SrZnO2(001) on SnO2(101) by r²SCAN+rVV10 => ideal work of separation 2.34 J m-2, shortest nearest-neighbor distance across the interface 1.96 angstrom, interface dipole barrier -1.48 eV